DFT results

* reaction Ta(N(CH3)2)(NH)* → Ta(N(CH3)2)* + NH* on N-terminated ε-TaN(10-11): rev-vdW-DF2 (remark: the saddle has no imaginary mode on a rigid slab) tantalum-nitrogen distance in the activated complex (bond being broken) 3.33 Å, net atomic Bader charges summed over the adsorbate in the transition state -0.17 e, E_ZPE(TS) − E_ZPE(IS) -0.01 eV